Calculated properties

## tetragonal IrPt4Rh4 [I4/mmm]
r²SCAN results
imaginary part of the interband dielectric function at 3 eV: 14
imaginary part of the interband dielectric function at 5 eV: 4.0